* clean Ag(111), ordered monolayer of the alkyne C14H26 (R-C≡CH → RCC* + ½ H2, R = dodecyl), 5.56 molecules per nm², 2 per cell: r²SCAN+rVV10 on rev-vdW-DF2 geometries (remark: not checked against measurements) grafting energy per molecule from the vapour onto the ungrafted surface (favourable when negative) -1.17 eV, work function of the unfunctionalized surface 4.53 eV